| compound | case | functional | remark | result |
|---|---|---|---|---|
| the reaction NH3* → NH2* + H* on Ru(0001) precovered with 9.8 NH per nm² | 1.02 nm² cell | optB88-vdW//rev-vdW-DF2 | not checked against measurements; the layer rearranges into a higher form than its reference, and a lower one may exist | ΔE of reaction with adsorbates at infinite separation 0.46 eV |
| loss of one H atom from adsorbed SiH3 to the surface, forming SiH2* and H*, on Si-terminated TaSi2(10-12) | - | rev-vdW-DF2 | not checked against measurements | ΔE of reaction with adsorbates at infinite separation -0.32 eV |
| slab model of the orthorhombic Pbcn Hf0.5Zr0.5O2 (001) surface (free-standing, 4 cation layers) | hkl relative to a 5.0 Å × 5.7 Å × 5.2 Å cell, alternating Hf and Zr cation planes, unpassivated | HSE06 on r2SCAN+rVV10 geometries | not checked against measurements | surface energy (mean of both faces) 1.57 J m⁻²; relative energy with the bulk monoclinic (P21/c) phase set to zero 774.4 meV per cation; parent bulk phase energy with the monoclinic (P21/c) bulk set to zero 84.5 meV per cation; magnitude of the vacuum potential step across the slab 0.00 eV |
| bixbyite In2O3 | magnesium atom occupying an indium lattice site, charge +1, spin 1, on the In site with 6 O at a mean 2.19 Å, about C1 symmetry, nucleus: O with 1 Mg at 2.08 Å and 3 In at 2.19 to 2.32 Å, 3.39 Å from the atom with the most spin | DD-PBE0 on HSE06 geometries | a lower, rearranged state exists | ¹⁷O A_iso -17.4 MHz; ¹⁷O axial hyperfine parameter b with A∥ = a + 2b -19.1 MHz; ¹⁷O C_Q -3.26 MHz; integrated spin magnetization in the atom's Voronoi volume 0.232 electrons |
| [Au(C2H3N3)(H2O)]+ in water | linear, singlet, ligand bound by 1 ring N, protonated at ring N; ligand, in any protonation state: 1,2,4-triazole | B3LYP-D4/C-PCM with no outer waters | - | Au–N_ring bond distance 2.012 angstrom; Au–O distance to the aqua ligand 2.084 angstrom |
| gaseous AlHCl⁺ | singlet, cation of: chlorohydridoaluminium | ωB97X-D3(BJ) | - | vibrational wavenumber in the harmonic approximation (mode 1 out of 4, lowest first) 402 cm-1; vibrational wavenumber in the harmonic approximation (mode 2 out of 4, lowest first) 402 cm-1; vibrational wavenumber in the harmonic approximation (mode 3 out of 4, lowest first) 652 cm-1; vibrational wavenumber in the harmonic approximation (mode 4 out of 4, lowest first) 2115 cm-1 |
| amorphous indium gallium zinc oxide with an atomic ratio of In:Ga:Zn = 10:1:1 | O atom (neighbours In at 2.11 Å (which has 6 O), In at 2.12 Å (6 O), In at 2.14 Å (5 O), In at 2.32 Å (6 O); 3.54 Å from the defect) at an O vacancy (charge +2; the missing O was bonded to 3 In; nearest metals In at 1.9 Å, In at 2.2 Å, In at 2.6 Å, In at 3.5 Å and In at 3.7 Å), spectral broadening 1 eV, measured ZnO peak used as the energy calibration standard | r2SCAN with a full core hole | such values missed their lab check; a learned potential made the glass; the structure isn't a minimum in HSE06; includes a lasting rearrangement of the glass | O K-edge absorption onset at a cross section of 0.25 Mb 531.75 eV; spectral centroid E_c of the oxygen K-edge absorption in the range 528 to 548 eV 538.40 eV; O K-edge XAS peak position (1st of 2 peaks) 533.7 eV; absorption peak position E_peak at the O K edge (peak 2 of 2) 538.7 eV |
| amorphous indium gallium zinc oxide with an atomic ratio of In:Ga:Zn = 3:1:2 | 12 Ga atoms, defect-free, melt-quenched sample 5 | HSE06 on r2SCAN geometries | such values missed their lab check; a learned potential made the glass | mean abs(C_Q) of Ga-71 over all sites 18.4 MHz; magnitude of the ⁷¹Ga quadrupole coupling constant C_Q averaged over the 10 atoms with 4 O nearest neighbors 16.8 MHz |
| aqueous equilibrium [Al(H2O)6]³⁺ + C10H12N2O8⁴⁻ ⇌ [Al(C10H12N2O8)]⁻ + 6 H2O | ligand, in any protonation state: ethylenediaminetetraacetate | PBE0-D3(BJ)/SMD//B3LYP-D4 with no outer waters | the same calculation in ωB97M-V/SMD missed its lab check; the method's mean absolute error on like measurements is 8.8 log units | log10 of the stability constant at 25 °C 67.2 |
| amorphous In-Ga-Zn oxide (In:Ga:Zn = 1:3:6) | O atom (neighbours Zn at 1.90 Å (which has 3 O), Zn at 1.96 Å (4 O), Zn at 1.97 Å (4 O), Zn at 2.00 Å (4 O); 2.68 Å from the defect) at an O vacancy (charge +2; the missing O was bonded to 1 In and 2 Zn; nearest metals In at 2.1 Å, Zn at 2.3 Å, Zn at 3.0 Å, Ga at 3.3 Å and Zn at 3.4 Å) | HSE06 on r2SCAN geometries | such values missed their lab check; a learned potential made the glass; the sign means little, as η is near 1 | ¹⁷O quadrupole coupling constant (C_Q) 2.06 MHz; electric-field-gradient (EFG) asymmetry η 0.99 |
| free-standing 2H-WSe2 monolayer with Ag at the W site | - | r2SCAN+rVV10 | such values missed their lab check | E(0/+1) - E_VBM 0.17 eV; E_CBM - E(0/+1) 1.53 eV; vacuum-referenced (+1/0) charge transition level -5.18 eV; E(-1/0) - E_VBM 1.02 eV; E_CBM - E(-1/0) 0.68 eV; vacuum-referenced (0/-1) charge transition level -4.32 eV |
| 8-formula-unit anatase TiO2 cell containing 1 Sc_Ti and 1 Cl_O | most stable arrangement identified, P1 cell fully relaxed at 0 GPa, ideal anatase axis convention with a ≤ b | r2SCAN+rVV10 | not checked against measurements; functionals give different space groups; the cell is polar, so this may be a frozen ferroelectric's response; includes local shifts around the defects | ionic dipole moment per unit volume from formal charges 9.1 μC/cm2 |